When a (110)-oriented C-type lutetium pyrosilicate surface (d_slab = 15.9 Å) is calculated with PW91 (remark: doubtful: it includes the strain energy of another functional's geometry), the E_surf is 1.1 J/m2.